Simulation summary

ωB97X-V run on post-reactive complex for MoF5 + AlH(CH3)2 → MoHF4 + Al(CH3)2F (ligand exchange, gas phase), multiplicity: doublet finished: length of the additional F-Al bond between the two reactants = 1.87 Å, order of the additional fluorine-aluminum bond between the two reacting species from Mayer analysis = 0.49, Hirshfeld partial charge summed over the first reactant's atoms = -0.06 e, sum of atomic spin populations over the first reactant = 0.98